Computed values

| Compound | Functional | Remark | Static dielectric constant |
|---|---|---|---|
| a-Ge34S66 | r2SCAN | a learned potential made the glass | 7.15 |
| amorphous Sn68In19Hf13 oxide | r2SCAN | a learned potential made the glass | 16.4 |
| a-Ge16Se55S18Te11 | r2SCAN | a learned potential made the glass | 10.0 |
| a-Hf0.6La0.4O1.377N0.282 | r2SCAN | a learned potential made the glass | 23.6 |
| amorphous Ga36Zn25Sn21In18 oxide | r2SCAN | a learned potential made the glass | 14.8 |
| a-Sb19Ge16Se43Te22 | r2SCAN | a learned potential made the glass | 17.6 |
| a-As31In7Se62 | r2SCAN | a learned potential made the glass | 14.8 |
| a-Ge11Sb9Te56Se24 | r2SCAN | a learned potential made the glass | 21.9 |
| amorphous 44.6ZnO-17.2Al2O3-28SiO2-10.2In2O3 (mol%) | r2SCAN | a learned potential made the glass | 9.60 |
| a-Si0.65La0.3Al0.05O1.35N0.317 | r2SCAN | a learned potential made the glass | 11.8 |
| amorphous 49.1Ta2O5-36.1Nb2O5-14.8HfO2 (mol%) | r2SCAN | a learned potential made the glass | 17.5 |
| amorphous 59.4SiO2-14.3La2O3-26.3MgO (mol%) | r2SCAN | a learned potential made the glass | 9.98 |
| amorphous 85.7SnO2-14.3Al2O3 (mol%) | r2SCAN | a learned potential made the glass | 13.0 |
| a-Si0.75Y0.25O0.341N1.023 | r2SCAN | a learned potential made the glass | 11.3 |
| amorphous 71.8HfO2-28.2Ta2O5 (mol%) | r2SCAN | a learned potential made the glass | 17.8 |
| amorphous Al47Si35Ba18 oxide | r2SCAN | a learned potential made the glass | 8.17 |